Calculated properties

formula  space group  system  functional  remark  result
ZrTaO<sub>4</sub>  P-1  Ti on the Zr site, 1 in 6  HSE03  -  largest spin moment on one atom 1.018 μB
ilmenite-type NiTiO<sub>3</sub>  -  Cu on the Ni site, 12.5% Cu  DD-r²SCANH  not the ground state  largest spin moment on one atom 1.707 μB
UO<sub>2</sub>Br  -  2D sheet  optB86b-vdW+U+SOC  -  largest spin moment on one atom 0.838 μB; largest orbital moment on one atom, in size 1.732 μB
MgCrGaS<sub>4</sub>  Imma  Br on the S site (next to 1 Cr, 2 Ga and 1 Mg), 1 in 16  GGA-PBEsol  -  largest spin moment on one atom 2.637 μB
In<sub>4</sub>Al<sub>19</sub>GeAs<sub>4</sub>Sb<sub>20</sub>  P3m1  -  GGA-PBEsol  doubtful: the moment doesn't fit the electron count, so bands are partly filled on this k-mesh  largest spin moment on one atom 0.083 μB
ZnAl2O4 spinel  Fd-3m  Pt substituting for Zn, 1 in 4  HSE  doubtful: two programs disagree under PBEsol  largest spin moment on one atom 1.207 μB
monoclinic copper(II) tetracyanoborate  C2/m  -  r²SCAN+D3(BJ)  -  largest spin moment on one atom 0.751 μB
In2PbF4  -  neutral Pb vacancy in a sheet, 28-atom cell  r²SCAN  -  largest spin moment on one atom 0.173 μB
(010) V<sub>2</sub>FePt<sub>3</sub> surface  Cmmm  11.3 Å film  r²SCAN  not the ground state  largest spin moment on one atom 3.076 μB
Sr<sub>2</sub>MnAsO<sub>6</sub>  I4/m  -  r²SCAN  -  largest spin moment on one atom 3.412 μB
CoRhF6  R-3  (11-20) surface, 12.4 Å film  HISS  -  largest spin moment on one atom 3.380 μB
(11-20) CsSmS<sub>2</sub> surface  R-3m  4.2 Å film  r²SCAN  -  largest spin moment on one atom 5.147 μB
orthorhombic LaInO<sub>3</sub>  Pnma  Re on the In site, 1 in 8  DD-RSH-CAM  doubtful: differences from other cells or methods may come from unequal k-meshes, smearings or other settings  largest spin moment on one atom 1.279 μB
Fr2Ni3S4  Fmmm  (110) surface, 5.1 Å film  r²SCAN  -  largest spin moment on one atom 0.812 μB
(11-20) CaPuO<sub>4</sub> surface  R-3m  7.7 Å film  HSE  -  largest spin moment on one atom 2.697 μB
Sr<sub>3</sub>LaTa<sub>2</sub>Fe<sub>2</sub>O<sub>12</sub>  P1  -  r²SCAN  -  largest spin moment on one atom 3.843 μB
VGaO3  Cmcm  (110) surface, 9.0 Å film  LDA+U  not the ground state  largest spin moment on one atom 1.842 μB
sodium uranium sulfide (Na2US3)  C2/m, No. 12  (0 1 0) facet, 5.9 Å film  r²SCAN  -  largest spin moment on one atom 0.056 μB
(001) clinopyroxene CoGeO<sub>3</sub> surface  -  7.4 Å film  HSE  -  largest spin moment on one atom 2.703 μB
Ag2MnSnS4  I-42m  -  N12  -  largest spin moment on one atom 4.151 μB
(100) zircon-type TmVO<sub>4</sub> surface  -  3.5 Å film  r²SCAN  -  largest spin moment on one atom 1.865 μB
SrNi<sub>4</sub>O<sub>8</sub>  R-3m  -  HSE  -  largest spin moment on one atom 1.675 μB
FeCoZn  I4mm  -  HISS  doubtful: the cells may be in different spin or electronic states, so their differences needn't come from the stated change  largest spin moment on one atom 3.217 μB
NiCO<sub>5</sub>  P1  -  TASK  doubtful: the run may have ended in a false, metastable or unconverged electronic or spin state  largest spin moment on one atom 1.477 μB